Simulation summary

Mn2PAsS6 (Cm, no. 8)
functional: rev-vdW-DF2
volume: 20.0 Å³/atom